Simulation summary

Compound & Space group & Case & Functional & Remark & Zirconium-91 principal hyperfine coupling (smallest in magnitude) [MHz] & ⁹¹Zr principal hyperfine coupling constant of intermediate magnitude [MHz] & Largest-magnitude principal value of the ⁹¹Zr hyperfine tensor [MHz] \\
\hline
monoclinic ZrO2 & P21/c & vacancy of Zr, charge -3, spin 1/2, about C1 symmetry, nucleus: Zr with 7 O at 1.92 to 2.32 Å, 2.12 Å from the atom with the most spin & HSE06 hybrid DFT & this charge is never the stable one; the isotropic part is numerically unsure by about 3 MHz; the isotropic part lacks core polarization & 7.92 & 11.5 & 12.7 \\